crystal, system, functional, remark, result
isolated system of one neutral lithium atom and one neutral arsenic atom, "head-on impact, CM-frame energies, lowest electronic state obtained", scalar-relativistic Hartree-Fock, not checked against measurements, internuclear separation at closest approach for E = 1000 eV 0.2752 Å; internuclear separation at closest approach for E = 3000 eV 0.1636 Å
an isolated pair of neutral Ne and Ta atoms, "lowest electronic state found, head-on collision, by centre-of-mass energy", scalar-relativistic LDA, not checked against measurements, internuclear separation at closest approach for E = 1000 eV 0.509 Å; internuclear separation at closest approach for E = 3000 eV 0.3486 Å
an isolated pair of neutral O and Hg atoms, "lowest electronic state found, head-on collision, by centre-of-mass energy", scalar-relativistic PBE0, not checked against measurements, internuclear separation at closest approach for E = 1 eV 1.655 Å; internuclear separation at closest approach for E = 3 eV 1.527 Å; internuclear separation at closest approach for E = 10 eV 1.352 Å; internuclear separation at closest approach for E = 30 eV 1.159 Å; internuclear separation at closest approach for E = 100 eV 0.922 Å; internuclear separation at closest approach for E = 300 eV 0.707 Å
isolated system of one neutral nickel atom and one neutral strontium atom, "head-on impact, CM-frame energies, lowest electronic state obtained", scalar-relativistic LDA, not checked against measurements, internuclear separation at closest approach for E = 1000 eV 0.592 Å; internuclear separation at closest approach for E = 3000 eV 0.4115 Å
isolated system of one neutral ruthenium atom and one neutral iridium atom, "head-on impact, CM-frame energies, lowest electronic state obtained", scalar-relativistic PBE0, "not checked against measurements; lacks spin-orbit coupling, which matters here", internuclear separation at closest approach for E = 1 eV 1.754 Å; internuclear separation at closest approach for E = 3 eV 1.687 Å; internuclear separation at closest approach for E = 10 eV 1.554 Å; internuclear separation at closest approach for E = 30 eV 1.387 Å; internuclear separation at closest approach for E = 100 eV 1.169 Å
isolated system of one neutral beryllium atom and one neutral scandium atom, "head-on impact, CM-frame energies, lowest electronic state obtained", scalar-relativistic Hartree-Fock, not checked against measurements, internuclear separation at closest approach for E = 1 eV 2.144 Å; internuclear separation at closest approach for E = 3 eV 1.733 Å; internuclear separation at closest approach for E = 10 eV 1.281 Å; internuclear separation at closest approach for E = 30 eV 0.967 Å; internuclear separation at closest approach for E = 100 eV 0.698 Å; internuclear separation at closest approach for E = 300 eV 0.4625 Å
isolated system of one neutral rubidium atom and one neutral rhenium atom, "head-on impact, CM-frame energies, lowest electronic state obtained", scalar-relativistic PBE0, "not checked against measurements; lacks spin-orbit coupling, which matters here", internuclear separation at closest approach for E = 1 eV 2.387 Å; internuclear separation at closest approach for E = 3 eV 2.080 Å; internuclear separation at closest approach for E = 10 eV 1.742 Å; internuclear separation at closest approach for E = 30 eV 1.478 Å; internuclear separation at closest approach for E = 100 eV 1.186 Å
an isolated pair of neutral Mg and Ca atoms, "lowest electronic state found, head-on collision, by centre-of-mass energy", scalar-relativistic r2SCAN, not checked against measurements, internuclear separation at closest approach for E = 1000 eV 0.4176 Å; internuclear separation at closest approach for E = 3000 eV 0.2555 Å
an isolated pair of neutral S and Ta atoms, "lowest electronic state found, head-on collision, by centre-of-mass energy", scalar-relativistic ωB97M-V, "not checked against measurements; lacks spin-orbit coupling, which matters here", internuclear separation at closest approach for E = 1 eV 1.648 Å; internuclear separation at closest approach for E = 3 eV 1.602 Å; internuclear separation at closest approach for E = 10 eV 1.487 Å; internuclear separation at closest approach for E = 30 eV 1.309 Å; internuclear separation at closest approach for E = 100 eV 1.048 Å; internuclear separation at closest approach for E = 300 eV 0.813 Å
isolated system of one neutral tin atom and one neutral antimony atom, "head-on impact, CM-frame energies, lowest electronic state obtained", scalar-relativistic PBE0, not checked against measurements, internuclear separation at closest approach for E = 1000 eV 0.732 Å; internuclear separation at closest approach for E = 3000 eV 0.529 Å
isolated system of one neutral carbon atom and one neutral neon atom, "head-on impact, CM-frame energies, lowest electronic state obtained", scalar-relativistic LDA, not checked against measurements, internuclear separation at closest approach for E = 1000 eV 0.2433 Å; internuclear separation at closest approach for E = 3000 eV 0.133 Å
isolated system of one neutral potassium atom and one neutral lutetium atom, "head-on impact, CM-frame energies, lowest electronic state obtained", scalar-relativistic CCSD(T), not checked against measurements, internuclear separation at closest approach for E = 1 eV 2.575 Å; internuclear separation at closest approach for E = 3 eV 2.174 Å; internuclear separation at closest approach for E = 10 eV 1.763 Å; internuclear separation at closest approach for E = 30 eV 1.421 Å; internuclear separation at closest approach for E = 100 eV 1.086 Å; internuclear separation at closest approach for E = 300 eV 0.832 Å